Calculated properties

Ge in Fd-3m, in biaxial tension in (110), equal strains in the plane, free along its normal / r²SCAN / length of the most stretched Ge–Ge bond at 10% biaxial strain 2.673 Å / length of the most stretched Ge–Ge bond at 12% biaxial strain 2.715 Å / length of the most stretched Ge–Ge bond at 14% biaxial strain 2.764 Å / length of the most stretched Ge–Ge bond at 16% biaxial strain 2.808 Å / length of the most stretched Ge–Ge bond at 18% biaxial strain 2.847 Å